DFT results

r2SCAN+rVV10 predicts that LaPtTe [Pnma] has a density of 9.79 g/cm³, a cohesive energy of 5.50 eV/atom and a states at Fermi level of 0.785 per eV per atom.

PBE predicts that ZrSnO3 [C2/m] has a net moment of 0.00 μB/atom.

r2SCAN gives UNSe [P4/nmm] a net moment of 0.33 μB/atom.

r2SCAN predicts that Be$_{3}$AlCrN$_{5}$ [P2$_{1}$] has a computed band gap of 2.03 eV.

HSEsol gives K$_{2}$MgHgAs$_{2}$ [Ibam] an energy of formation of -0.57 eV/atom.

r2SCAN+U predicts that BeMn$_{3}$O$_{4}$ [I$\bar{4}$2m] has a volume of 11.2 Å³/atom.

r2SCAN predicts that Cr2SiO5 [I41/amd] has a largest atomic moment of 2.37 μB, a magnetisation of 0.00 T and a lead of parallel spins over the best other order of -95 meV per magnetic atom.

a fit to the RPA's screening (on r2SCAN's bands) predicts that ZnAlPSe [Pbam] has an inverse range of the screening of 1.21 Å⁻¹.

r2SCAN gives Ca3ReO6 [P21/c] (remark: the magnetic order is undecided) a largest atomic moment of 0.41 μB, a magnetisation of 0.00 T and a lead of parallel spins over the best other order of -1 meV per magnetic atom.

r2SCAN+U (U by linear response) predicts that KNiCl$_{3}$ [Pnma] (element: Ni) has a band gap by r2SCAN with its own U alone of 3.74 eV.

r2SCAN predicts that YAgSb$_{2}$ [P4/nmm] has a shear modulus of 32 GPa and a Young's modulus of 84 GPa.

PBE predicts that CsRbSe [Pnma] has an energy of formation of -1.07 eV/atom.

PBE gives CoAsO4 [P21/c] a density of 5.88 g/cm³, an energy above competing phases of 5 meV/atom and a cohesive energy of 4.46 eV/atom.

r2SCAN+rVV10 gives AgPtBr$_{5}$ [P$\bar{1}$] a volume of 27.2 Å³/atom.

In the lab, RbAu (CsCl type, Pm-3m) shows a density of 6.78 g/cm³. PBE gives RbAu [Cmcm] a density of 6.19 g/cm³, an energy above competing phases of -39 meV/atom and a cohesive energy of 2.21 eV/atom.

r2SCAN predicts that KCuGaF6 [P-421m] has a density of 3.89 g/cm³ and a cohesive energy of 4.02 eV/atom.

r2SCAN predicts that CsCuHfSe$_{3}$ [Cmcm] has a net moment of 0.00 μB/atom.

PBE predicts that AgSn$_{2}$Se$_{3}$ [C2/m] has a density of 6.45 g/cm³, an energy above competing phases of 18 meV/atom, a cohesive energy of 3.11 eV/atom and a states at Fermi level of 0.46 per eV per atom.

r2SCAN predicts that Y$_{3}$Mn$_{3}$Ga$_{2}$B [P$\bar{6}$2m] has a net moment of 0.00 μB/atom.

r2SCAN gives LuFe$_{4}$Al$_{8}$ [I4/mmm] an energy of formation of -0.38 eV/atom.

r2SCAN predicts that K$_{2}$CO$_{3}$ [Pmmn] has an energy above competing phases of 25 meV/atom.

r2SCAN+U gives CaCoF$_{5}$ [C2/c] an energy of formation of -3.06 eV/atom.

r2SCAN+rVV10 predicts that Ag$_{3}$SbS$_{3}$ [Cc] has a net moment of 0.00 μB/atom.

r2SCANh predicts that Ca$_{2}$Mg$_{2}$TiSiO$_{8}$ [Pmn2$_{1}$] has a net moment of 0.00 μB/atom.